crystal; system; theory; effective coordination number of Be; mean bond length of Be [Å]; effective coordination number of Hf; mean bond length of Hf [Å]; effective coordination number of O; mean bond length of O [Å]
beryllium-doped o-HfO2 (Pbcn), dopant content 3.12% of cation sites, compensating oxygen-vacancy content 1.56% of oxygen sites; Hf31BeO63 SQS supercell, one configuration, matched to the polar phase's (001) plane at 0% biaxial strain, own lowest-energy orientation; r2SCAN+rVV10; 3.0; 1.569; 5.8; 2.088; 2.8; 2.065